DFT results

Within DFT (r2SCAN), Fe<sub>i</sub> in α-Al<sub>2</sub>O<sub>3</sub> [R-3c] (net spin moment: 1 μB for charge -1, 2 μB for charge -2) (remark: one charge is never the lowest (negative U); the spin is unsure; a lower electronic state was found; the carrier changes its orbital on the way; one vibration describes it poorly; from an extrapolated curve; such barriers missed their lab check, and real ones can be far lower) is found to have a classical electron capture barrier at charge -1 from the configuration coordinate diagram of 0.65 eV, an E<sub>b</sub> (Marcus), electron capture, q = -1 of 0.25 eV and a Marcus barrier for hole capture in charge state -2 of 2.41 eV.